Simulation summary

hexagonal Ta6As5P (P-62m, no. 189); HSE06; bulk modulus: 196 GPa
Sc3SnO (Pm-3m); PBEsol; bulk modulus: 110 GPa
trigonal Ca2SrTe3 (P-3m1, no. 164); GAM; bulk modulus: 31 GPa
Pb7SSe5Te (R3m); PET-OMat-S (machine-learned potential); bulk modulus: 42 GPa
orthorhombic In3BSbAs3 (Amm2, no. 38); PBEsol; bulk modulus: 61 GPa
hexagonal PbSn2Si (P-6m2, no. 187); LDA; bulk modulus: 50 GPa
orthorhombic ZnCu2Au (Pmmm, no. 47); PBEsol; bulk modulus: 154 GPa
orthorhombic Cu5Mo (Cmmm, no. 65); EAM (force field) (remark: doubtful: it relaxed to a cell whose proportions differ from the given one's by over 8%); bulk modulus: 133 GPa
tetragonal In3NaP2S2 (P-4m2, no. 115); PBEsol; bulk modulus: 47 GPa
tetragonal Ir2LaB2N (I4/mmm, no. 139); PBEsol; bulk modulus: 245 GPa
tetragonal InIr2Hf (P4/mmm, no. 123); PBEsol; bulk modulus: 220 GPa
tetragonal GaMg2CsSe4 (I-42m, no. 121); PET-OMAD-S (machine-learned potential); bulk modulus: 36 GPa
orthorhombic Mo2TaHfC4 (Cmmm, no. 65); PBEsol; bulk modulus: 324 GPa
Ba3SrO8 (Imm2); HSE06; bulk modulus: 54 GPa
LiYSn2 (I4/mmm); PBEsol; bulk modulus: 56 GPa
tetragonal InAsS4 (I-4, no. 82); PET-OMAD-S+D3(BJ) (machine-learned potential) (remark: doubtful: it relaxed to a cell whose proportions differ from the given one's by over 8%); bulk modulus: 25 GPa
rhombohedral Mo6Ti (R-3m, no. 166); PET-OMat-S (machine-learned potential); bulk modulus: 230 GPa
tetragonal Ag4Mg2Ba (I4/mmm, no. 139); PET-OMAD-S (machine-learned potential); bulk modulus: 52 GPa
trigonal Na3ClF2 (P-3m1, no. 164); SOGGA11; bulk modulus: 27 GPa
monoclinic ordered CaHf0.5Zr0.5Sb1.5P0.5 (Pm, no. 6); PET-MAD-S 1.6 (machine-learned potential); bulk modulus: 62 GPa
trigonal Pb3ZnMg2Se3Te3 (P31m, no. 157); PET-MAD-S 1.6 (machine-learned potential); bulk modulus: 33 GPa
Zr2Ti2PbSn (I4mm); MACE-MPA-0 (machine-learned potential); bulk modulus: 106 GPa
monoclinic GeCdSn2SbAs3 (Cm, no. 8); PET-OMat-S (machine-learned potential); bulk modulus: 35 GPa
CuPt-ordered Ga2PAs (R3m); PBEsol; bulk modulus: 76 GPa